Computed values

formula & space group & system & functional & result \\
\hline
Ti2Mo & I4/mmm & - & DFT (PBEsol) & electronic density of states near the Fermi level (within about 0.2 eV) 1.639 states/eV per atom; average electron speed at the Fermi level 2.633 10⁵ m/s; directionally averaged bare plasma frequency 5.111 eV; Drude ħω_p (ab-plane component) 5.687 eV; Drude plasma energy ħω_p along the c axis 3.698 eV; ρ$_{0λ}$ averaged over transport directions 6.196 10⁻¹⁶ Ω m² \\
Zr3S4Te2 & P-3m1 & - & v2-sregTM & electronic density of states near the Fermi level (within about 0.2 eV) 0.242 states/eV per atom \\
PbGeTe4 & I422 & +1% biaxial strain in the (001) plane & LDA+SOC & electronic density of states near the Fermi level (within about 0.2 eV) 0.207 states/eV per atom \\
Ag$_4$GePd$_4$ & I4/mmm, tetragonal & - & DFT (PBEsol) & electronic density of states near the Fermi level (within about 0.2 eV) 0.398 states/eV per atom; Voigt–Reuss–Hill shear modulus 41.20 GPa; Young's modulus (Voigt–Reuss–Hill average) 113.4 GPa; C$_{11}$ 261.6 GPa; C$_{12}$ 89.29 GPa; C$_{13}$ 124.7 GPa \\
AuCaSiZn$_2$ & I4mm, tetragonal & under uniaxial strain of -3.6% in the [100] direction & hybrid DFT (HSE06) & electronic density of states near the Fermi level (within about 0.2 eV) 0.293 states/eV per atom; energy relative to the unstrained structure 8.433 meV per atom; stress along the uniaxial loading direction (positive for tension) -3.698 GPa \\
antiperovskite Mn$_3$NPt & Pm$\bar{3}$m, cubic & cell parameters taken from Mn$_3$CuN & hybrid DFT (HSE06) & electronic density of states near the Fermi level (within about 0.2 eV) 0.532 states/eV per atom; degree of spin polarisation around E$_F$ -69.96 %; maximum site-projected spin moment 3.716 Bohr magnetons \\
AlBiCu & P6$_3$mc, hexagonal & - & DFT (PBEsol) & electronic density of states near the Fermi level (within about 0.2 eV) 0.409 states/eV per atom; Voigt–Reuss–Hill shear modulus 18.69 GPa; Young's modulus (Voigt–Reuss–Hill average) 51.27 GPa; C$_{11}$ 98.53 GPa; C$_{12}$ 49.69 GPa; C$_{13}$ 53.02 GPa \\
PdNiAgIn2 & P3m1 & at 12 GPa & DFT-LDA & electronic density of states near the Fermi level (within about 0.2 eV) 0.479 states/eV per atom \\
AgAlCu & P$\bar{6}$m2, hexagonal & - & r2SCAN+D3(BJ) & electronic density of states near the Fermi level (within about 0.2 eV) 0.176 states/eV per atom; average electron speed at the Fermi level 12.60 10⁵ m/s \\
CoMo$_2$Rh & Pmmm, orthorhombic & - & r2SCAN+SOC & electronic density of states near the Fermi level (within about 0.2 eV) 0.571 states/eV per atom; average electron speed at the Fermi level 5.194 10⁵ m/s \\
GaGeLaY & Amm2, orthorhombic & - & DFT-LDA & electronic density of states near the Fermi level (within about 0.2 eV) 0.805 states/eV per atom; average electron speed at the Fermi level 2.627 10⁵ m/s \\
CdSc$_2$Si$_2$ & P4/mbm, tetragonal & - & LDA (VWN) & electronic density of states near the Fermi level (within about 0.2 eV) 0.373 states/eV per atom \\
HfNZr$_2$ & P6$_3$/mmc, hexagonal & - & MS-PBEl & electronic density of states near the Fermi level (within about 0.2 eV) 0.900 states/eV per atom \\
LaMg$_3$Y$_2$ & P4/mmm, tetragonal & cell parameters taken from Mg$_3$Y$_2$Sc & DFT (r2SCAN) & electronic density of states near the Fermi level (within about 0.2 eV) 1.077 states/eV per atom \\
CoPt2Ni & P2/m & +1.2% biaxial strain in the (001) plane & DFT (PBEsol) & electronic density of states near the Fermi level (within about 0.2 eV) 1.267 states/eV per atom; average electron speed at the Fermi level 2.958 10⁵ m/s; degree of spin polarisation around E$_F$ -69.33 %; maximum site-projected spin moment 1.938 Bohr magnetons; energy relative to the unstrained structure 5.606 meV per atom; mean in-plane normal stress in the tension-positive convention 5.562 GPa \\
AuNi$_3$Sn$_2$ & P$\bar{3}$m1, trigonal & - & hybrid DFT (HSE06) & electronic density of states near the Fermi level (within about 0.2 eV) 0.278 states/eV per atom \\